Computed values

TiTa2Al4 [I4/mmm] was studied in DFT-HSE06, where its calculated energy gap equals 0.00 eV.